Computed values

formula  space group  case  method  remark  result
α-silver gallium oxide  No. 166  Au_Ga, 1 in every 7 substituted  r²SCAN+rVV10  -  total spin moment ms of the cell 2 Bohr magnetons; largest on-site spin moment 0.855 Bohr magnetons
NpSe  Fm-3m  (110) surface, 12.1 Å film  DFT (PBEsol)  -  average distance from each atom to its closest neighbor 2.822 Å; vertical distance between the film's topmost and bottommost nuclei 10.35 Å; minimum nearest-neighbour distance 2.772 Å
Mg2C3  Pnnm  (100) surface, 10.5 Å film  HSE06 hybrid DFT  -  CBM depth below vacuum 3.09 eV
Ru₃Co₂Al₅  No. 10  -  PET-OMat-S (machine-learned potential)  -  formation energy from the elements -0.62 eV per atom
Ba₄Ca₅Se₃Te₆  No. 5  -  PET-MAD-S 1.6 (machine-learned potential)  -  GH 21.88 GPa; E_Hill 55.18 GPa; maximum phonon frequency at Γ (simulation cell) 211.1 cm-1; mixing energy relative to Ca₃SeTe₂ and Ba₃SeTe₂ in the P3̄m1 structure 46.21 meV atom⁻¹; isotropic Poisson ratio (VRH) 0.261; vL (polycrystal) 3.831 km/s
cesium hexafluoroscandate (Cs₃ScF₆)  No. 225  -  SevenNet-0 (machine-learned potential)  -  formation energy from the elements -3.27 eV per atom
V₆Ge₂P  No. 157  neutral v_V (14-fold site), 27-site supercell  r2SCAN meta-GGA  -  density of states N(E) averaged over approximately EF ± 0.4 eV 0.744 states/eV per atom
CaAu₂AgZn₂  No. 164  -  DFT (PBEsol)  -  volume per atom 18.5 Å³ per atom
ordered MgZr₀.₅Ti₀.₅N₂  No. 10  neutral V_Ti, pure-element reservoirs, 48-atom supercell  DFT-LDA  doubtful: it includes the strain energy of another functional's geometry  defect formation energy 10.56 eV
MgRhCu2  P4/mmm  neutral N interstitial, 32-atom cell  DFT-LDA  -  density of states N(E) averaged over approximately EF ± 0.4 eV 0.411 states/eV per atom
YbCo₃  No. 166  Ru_Co (site 2 of 3), Ru doping level: 11.1%  DFT (PBEsol)  doubtful  lattice parameter a 4.908 Å; atomic volume change ΔΩ/Ω0 2.124 %
ordered Hf₀.₇₅Ti₀.₂₅S₂  No. 3  Sn_Hf (site 2 of 3), 1 in every 6 substituted  HISS  -  calculated max. energy gap near EF 1.312 eV; calculated gap between the highest occupied and lowest unoccupied levels 1.312 eV
ordered Cd₀.₂₅Zn₀.₇₅S₀.₆₂₅Se₀.₃₇₅  No. 156  neutral V_S (site 3 of 5), 48-site supercell  DD-RSH-CAM  -  calculated max. energy gap near EF 2.261 eV; calculated gap between the highest occupied and lowest unoccupied levels 2.261 eV
Al₄NP₃  No. 160  -  DFT (PBEsol)  -  calculated E_gap 0.37 eV
Sr2V2O7  -  (110) film, about 12 Å thick (on the ordered crystal's own axes), with S for the outermost O  HISS  -  CBM depth below vacuum 3.58 eV
IrNi₂  No. 139  Pt_Ir, Pt doping level: 20%  OFR2  doubtful  total spin moment ms of the cell 3.923 Bohr magnetons; largest on-site spin moment 0.335 Bohr magnetons